Compound, Space group, Case, Theory, Remark, Result
amorphous InGaZnO_x (In/Ga/Zn molar ratio 1/1/2), -, "Zn atom (neighbours O at 1.88, 1.89 and 1.95 Å; nearest metal In at 2.95 Å; 2.12 Å from the defect) at an O vacancy (charge +2; the missing O was bonded to 1 Ga and 3 Zn; nearest metals Zn at 2.1 Å, Zn at 2.3 Å, Ga at 2.9 Å, Zn at 2.9 Å and Zn at 3.4 Å)", r²SCAN ΔSCF, "not checked against measurements; a learned potential made the glass; without the cell's charged background, about 0.2 eV higher per unit of positive charge", core-level Zn 2p binding-energy shift (relative to its element's mean in the defect-free film) 0.68 eV
amorphous In-Ga oxide (In:Ga = 1:2), -, "O atom (neighbours Ga at 1.83 Å (which has 5 O), Ga at 1.93 Å (5 O), In at 2.16 Å (6 O)), defect-free, quenched sample 6, 1 eV broadening, energy scale calibrated to ZnO's measured peak", r²SCAN with a full core hole, not checked against measurements; a learned potential made the glass, peak cross-section of the O K-edge absorption (1st of 4 peaks) 1.10 Mb; peak cross-section of the O K-edge absorption (2nd of 4 peaks) 1.02 Mb; peak cross-section of the O K-edge absorption (3rd of 4 peaks) 0.80 Mb; peak cross-section of the O K-edge absorption (4th of 4 peaks) 0.44 Mb
the aqueous equilibrium [Y(C4H4O6)(H2O)5]⁺ + H2O ⇌ [Y(C4H3O6)(H2O)6] + H⁺, -, "ligand, in any protonation state: L-tartrate", ωB97M-V/C-PCM//B3LYP-D4 with no outer waters and a literature proton hydration energy, the same calculation in ωB97M-V/SMD missed its lab check, pKa at 25 °C 6.5
2H-MoTe2 (P63/mmc) with I on 1% of the Te sites (2.6×10²⁰ cm⁻³), -, "bulk layered crystal, periodic array of neutral dopants, at the undoped r2SCAN+rVV10 lattice, no spin-orbit coupling", r²SCAN on r²SCAN+rVV10 geometries, not checked against measurements, shift of the valence band edge on doping (aligned at the host's cores) -0.010 eV; spectral weight kept by the valence band edge 99 %; share of the valence band edge on I 0.1 %; shift of the conduction band edge on doping (aligned at the host's cores) -0.025 eV; spectral weight kept by the conduction band edge 97 %; share of the conduction band edge on I 0.7 %
Si₄₀C₄₄H₆₀ model of a-SiC:H at 42 at% H, -, "reaction Si-C + HBr → Si-Br + H-C of one molecule with one Si-C bond, at one 1.88 Å bond picked for a low transition state, with the attacked Si bonded to 3 C and 1 Si, and the leaving C to 2 H and 2 Si at angles of 111°, 111° and 112° to the bond, at the transition state", r²SCAN+rVV10, the glass is a bond-switching model, Bader charge of the attacked Si 1.82 e; Bader charge of the leaving C -1.22 e; Bader charge of the molecule's Br -0.63 e; Bader charge of the transferred H 0.22 e
bare monoclinic HfO2(001), -, "C atom (in C2H5; bonded to 3 H and C) of reacted AlEt3 (split into C4H10Al (on Hf and O) and C2H5 (on Hf)), coverage 0.95 per nm²", HSE06 ΔSCF on r²SCAN+rVV10 geometries, "not checked against measurements; the surface is metastable, as it has a lower form; other products may be lower", core-level C 1s binding-energy shift (relative to C bonded to 3 H and C in gaseous AlEt3) -0.73 eV
In₂O₃ in the Ia-3 structure with 1.04% substitution of O by Br (4.8×10²⁰ cm⁻³), -, "periodic neutral impurities, r2SCAN lattice of the undoped host, spin-orbit coupling neglected", r2SCAN, not checked against measurements, shift of the valence band edge on doping (aligned at the host's cores) -0.014 eV; spectral weight kept by the valence band edge 97 %; share of the valence band edge on Br 1.4 %; shift of the conduction band edge on doping (aligned at the host's cores) -0.009 eV; spectral weight kept by the conduction band edge 99 %; share of the conduction band edge on Br 0.4 %
CH₃CH(CH₃)NCH_ads → CH₃C(CH₃)NCH_ads + H_ads on aluminum-terminated NiAl(100), -, -, r²SCAN+rVV10//rev-vdW-DF2, not checked against measurements, reaction energy (each species adsorbed separately) 0.53 eV
amorphous In-Ga-Zn oxide (In:Ga:Zn = 1:2:1), -, "O atom (bonded to 2 Ga and 1 Zn at 1.84 to 1.93 Å), defect-free, quenched sample 5", LAK on r²SCAN geometries, such values missed their lab check; a learned potential made the glass, quadrupole coupling C_Q of ¹⁷O 5.87 MHz
β-phase Si₃N₄ (0001) surface with areal densities of 6.0 NH₂/nm² and 6.0 NH/nm², -, "those unreacted N-H bonds that were held in place (11 per cell) around the step N-MoF5* + N2H4 → N-MoF4(NHNH2)* + HF (earlier: MoF6 binds at N-H and loses F as HF; one surface proton had also moved), simulation cell of 1.5 nm²", finite-field PBEsol, not checked against measurements; each bond is taken as a local mode, "summed infrared intensity of their stretches (before the step, field normal to the surface) 129 km/mol"
elementary step N₂O* → N₂* + O* on the Rh(111) surface precovered by 2.5 Me-amd nm⁻², -, "1.57 nm² cell, Me-amd: N,N'-dimethylacetamidinate", harmonic transition-state theory on RPBE//rev-vdW-DF2, -, "log10 of the backward rate constant in s⁻¹ (300 °C, per site at unit coverages) -9.4; log10 of the reaction probability per collision from the gas (300 °C, if the layer doesn't block it) -6.0"
clean Mo(110), -, "C atom (bonded to H, 2 C and Ru; one of 4 alike) of intact adsorbed Ru(EtCp)2, θ = 0.89 nm⁻²", RPBE ΔSCF on r²SCAN+rVV10 geometries, "not checked against measurements; partly dissociated, with a bond stretched by over 18%; a charge-transfer final state, so the main line may lie higher", "core-level C 1s binding-energy shift (relative to C bonded to H, 2 C and Ru in gaseous Ru(EtCp)2, a mean over 4 such atoms, after adding the adsorbate-free surface's work function) -0.66 eV"
clean C54-TiSi₂(001) slab, -, "surface Ti atom (bonded to 8 Si, and to P of the adsorbate; 0.1 Å below the adsorbate-free surface's top heavy atom) beside intact adsorbed PCl3, θ = 0.64 nm⁻²", r²SCAN ΔSCF on r²SCAN+rVV10 geometries, "its lab check passed, but had no case like this; the thin slab distorts; the surface is metastable, as it has a lower form; its calibration, in a metal, may not carry over; at best metastable, as a reacted form is lower", "core-level Ti 2p3/2 binding energy (from the Fermi level, calibrated to one measured line) 453.41 eV"
amorphous In-Zn oxide (In:Zn = 5:1), -, "Zn atom (bonded to 3 O; to 4 O without the defect; 1.93 Å from the defect) at an O vacancy with one H 2.8 Å away (charge -1; as H on metal; the missing O was bonded to 2 In and 1 Zn; the metals nearest to the vacant site are In at 1.8 Å, Zn at 1.9 Å, In at 2.5 Å, Zn at 2.7 Å and In at 3.6 Å)", HSE06 on r²SCAN geometries, "such values missed their lab check; a learned potential made the glass; it may ionize in a larger cell; metals trap two of the electrons, and in HSE06 such forms are almost never as stable as charge +1", quadrupole coupling C_Q of ⁶⁷Zn 9.2 MHz
"aqueous Hf-O scission with H₂O₂ as the etching species (no O-O cleavage, Hf(OH)F₂-OHf(OH)₃ cluster for HfO₂)", -, "3 additional explicit H₂O, etchant at 1 mol L⁻¹, path starting with binding of the new group at the metal center", r²SCAN-D4/SMD//B3LYP-D4, "this method missed its lab check; in ωB97M-V/SMD it lies below a neighboring minimum, so is no barrier from that side; includes the metal's uptake of water; the metal may hold too few waters; forms with a further bridge, which can be much lower, were left out", "Gibbs energy of the second transition state relative to the separated reactants (H transfer, 25 °C) -114.9 kJ/mol"
"Ca-doped, O-deficient Pca2_1 HfO₂ with Ca on 3.12% of cation sites and O vacancies on 1.56% (charge-compensating) plus 3.12% (uncompensated) of the O sites", -, "zero stress, one Hf₃₁CaO₆₁ SQS supercell, coherent switching, oxygen moving across the cation planes, Pbcm pathway", LDA, the same calculation in r2SCAN+rVV10 missed its lab check; real films switch at far lower fields, intrinsic coercive field from the path's steepest slope (forward) 18.4 MV/cm; intrinsic coercive field from the path's steepest slope (backward) 17.1 MV/cm
the reactant complex of the gas-phase protolysis WO(NH2)3Cl + NH3 → WO(NH2)4 + HCl, -, singlet, PBE0-D3(BJ)//ωB97X-D3(BJ), not checked against measurements, enthalpy at 298 K relative to the separated reactants -35.8 kJ/mol
α-Bi₂Te₃, -, substitutional Sb impurity at the Bi site, HSE06, this method missed its lab check, only stable charge 0.00 e
adsorbed SiF₂I₂ on the silicon-terminated (210) surface of HfSi (indexed with b < c < a), -, -, optB88-vdW//rev-vdW-DF2, the same calculation in rev-vdW-DF2 missed its lab check on binding energies; an adsorbate has partly split, harmonic free energy of adsorption at 10 Pa (200 °C) -0.81 eV; harmonic free energy of adsorption at 10 Pa (300 °C) -0.55 eV; harmonic free energy of adsorption at 10 Pa (400 °C) -0.30 eV
wurtzite ZnO:Hf with 2.08% cation-site substitution and 2.08% of cation sites vacant for charge compensation, -, "zero stress, single Zn₄₆HfO₄₈ SQS, homogeneous polarization switching via the nonpolar h-BN-like phase", HSE06 on r²SCAN+rVV10 geometries, -, calculated band gap (at the transition state) 2.8 eV
Si(100) p(2×2) with buckled dimers and no adsorbates, -, "reaction SiH2I2 → SiH2I* + I* (dissociative adsorption), simulation cell of area 1.18 nm²", HSE06-D3(BJ)//r²SCAN+rVV10, not checked against measurements, adsorption energy before reaction (negative if bound) -1.12 eV; reaction energy (from the separated reactants to the product) -3.34 eV
the reaction Si3H8* → SiH3SiH2SiH2* + H* on Ru/Si-terminated CsCl-type RuSi(110) precovered with 3.1 PF3 per nm², -, 0.97 nm² cell, rev-vdW-DF2, this method missed its lab check on clean surfaces' barriers; an adsorbate has partly split; the top lies below the separated reactants or products, reverse activation barrier from the separately adsorbed products 0.31 eV
amorphous SiOₓ with x = 1.5 (modelled as Si44O66), -, "one He atom, at one cell's bottleneck, in a ring of 8 Si and 7 O atoms, centred 1.93 Å from the nearest atom of the undisturbed glass, closest contact He to O 2.25 Å", r²SCAN+rVV10, the glass is a bond-switching model, length of the hop over the barrier 3.1 Å; largest net move of an atom of the glass in the hop over the barrier 0.2 Å; barrier of that single hop from its shallower side (at coarser settings) 0.33 eV; barrier of that single hop from its deeper side (at coarser settings) 0.34 eV
the reaction MoI4* → MoI3* + I* on Mo/N-terminated β-Mo2N(001), -, -, harmonic transition-state theory on rev-vdW-DF2, "this method missed its lab check on barriers; the program warned about an electronic state; it probably has a faster way to split; no saddle, as the path falls straight to the products; a reactant or product has no intact minimum; further bonds break past the saddle", "log10 of the backward rate constant in s⁻¹ (300 °C, per site at unit coverages) 10.2"
the aqueous cleavage of the Si-N bond of Si(NHSiH3)3-NH2 (a cluster model of silicon nitride) by H3PO4 with H3O⁺, -, "3 further explicit waters, etchant at 1 mol/L, its parts already together, associative path", ωB97M-V/SMD//B3LYP-D4, this method missed its lab check, "Gibbs energy of the reactant complex relative to the separated reactants (25 °C) -11.0 kJ/mol; Gibbs energy of the first transition state relative to the separated reactants (Si-O forms, 25 °C) -2.0 kJ/mol; Gibbs energy of the first intermediate relative to the separated reactants (adduct, 25 °C) -12.8 kJ/mol; Gibbs energy of the second transition state relative to the separated reactants (H transfer, 25 °C) -12.7 kJ/mol; Gibbs energy of the second intermediate relative to the separated reactants (adduct, 25 °C) -43.6 kJ/mol; Gibbs energy of the third transition state relative to the separated reactants (Si-N breaks, 25 °C) -27.3 kJ/mol"
amorphous In-Ga oxide (In:Ga = 1:5), -, "Ga atom (with a share of the trapped electrons; neighbours O at 1.93, 1.97 and 2.00 Å; nearest metal Ga at 3.08 Å; 2.16 Å from the defect) at interstitial H (charge -1; as a hydroxyl; nearest metals Ga at 2.2 Å, Ga at 2.3 Å, In at 2.7 Å, Ga at 3.3 Å and Ga at 3.6 Å)", HSE06 on r²SCAN geometries, "such values missed their lab check; a learned potential made the glass; the structure isn't a minimum in HSE06; it may ionize in a larger cell; metals trap two of the electrons, and in HSE06 such forms are almost never as stable as charge +1", quadrupole coupling C_Q of ⁷¹Ga -24.4 MHz; field-gradient asymmetry η 0.48
V_Si near the interface of SiO₂ on polar 4H-SiC surfaces (interface model 4), -, "in 4H-SiC at a depth of 1.3 Å from its C-face (0001̄) interface with SiO₂ (no. 2), 4 C in the site's first shell", HISS, one site in one model; a metastable level in HSE06; the defect moves or rebonds away from this site; includes a wider rearrangement of the stack; its rebonding leaves an atom further out short of a bond; the same calculation in HSE06 missed its lab check, transition level above valence band of 4H-SiC (0/-1) 2.72 eV
tetragonal SrTiO3, I4/mcm, "Ru on Ti's site, charge +2, spin 1, about C1 symmetry, nucleus: Ru with 6 O at 1.86 to 1.97 Å, part of the defect and with the most spin", DD-PBE0 on HSE06 geometries, not checked against measurements; some of the distortion may be the host's own, quadrupole coupling eQVzz/h of ¹⁰¹Ru -84.1 MHz
amorphous Al2O3 with 7.2 OH per nm², -, "Si atom (in a molecule with no bond to the surface; bonded to N and 3 C) of intact adsorbed SiMe3(NEt2), coverage 0.90 per nm²", r²SCAN ΔSCF on r²SCAN+rVV10 geometries, "its lab check passed, but had no case like this; one small patch, and a learned potential made the glass; the surface is metastable, as it has a lower form", "core-level Si 2p3/2 binding energy (from the vacuum level of the adsorbate-free surface, calibrated to one measured line) 105.68 eV"
a-In-Zn-O (cation ratio In:Zn = 1:2), -, "O atom (bonded to 3 In and 2 Zn at 2.02 to 2.42 Å), no defects, quench #4", LAK on r²SCAN geometries, such values missed their lab check; a learned potential made the glass, quadrupole coupling C_Q of ¹⁷O -2.39 MHz
"antiparallel-oriented InS-on-ZrSe₂ heterobilayer (GaSe-type InS), AbC-BaaB", -, "stacking notation starts at the bottom, capitals mark anions, common in-plane lattice imposed on the layers", HSE06 on r²SCAN+rVV10 geometries, not checked against measurements, valence band maximum relative to the vacuum above (at Γ) -6.326 eV; share of the valence band maximum on layer 1 from the bottom 100 %; share of the valence band maximum on layer 2 from the bottom 0.00 %; conduction band minimum relative to the vacuum above (at M) -5.028 eV; share of the conduction band minimum on layer 1 from the bottom 99 %; share of the conduction band minimum on layer 2 from the bottom 1 %
ZB GaAs, -, "W at an interstitial site, charge +2, spin 1, about C3v symmetry, nucleus: As with 4 Ga at 2.50 to 2.53 Å and 1 W at 2.78 Å, 2.78 Å from the atom with the most spin, mean of 3 alike", r²SCAN on HSE06 geometries, the isotropic part lacks core polarization; in a test radical the isotropic part was over 25% off the all-electron value, isotropic ⁷⁵As hyperfine coupling a 11.1 MHz; axial ⁷⁵As hyperfine coupling b (A∥ = a + 2b) 17.2 MHz